Relaxed structures from a DFT study of the gas-phase abstraction ScCp2Cl + H → ScCp2 + HCl

They can include metastable forms and fragments. Learned potentials proposed many of the starting structures.

The reactants' complex (10 C, 1 Cl, 11 H and 1 Sc atoms, doublet), relaxed in ωB97X-D3(BJ):
23
pbc="F F F"
Sc 0.237 0.409 0.218
C 1.124 -1.828 0.586
H 0.688 -2.457 1.364
C 2.213 -0.931 0.747
H 2.741 -0.72 1.677
C 2.463 -0.317 -0.501
H 3.219 0.443 -0.698
C 1.533 -0.837 -1.441
H 1.461 -0.558 -2.493
C 0.717 -1.78 -0.772
H -0.096 -2.352 -1.216
C -1.936 0.472 1.335
H -1.982 0.305 2.413
C -1.783 1.727 0.697
H -1.666 2.688 1.195
C -1.749 1.507 -0.701
H -1.633 2.275 -1.467
C -1.89 0.113 -0.929
H -1.901 -0.38 -1.902
C -2.01 -0.526 0.33
H -2.131 -1.597 0.498
Cl 1.33 2.194 1.496
H 1.054 2.151 -0.437
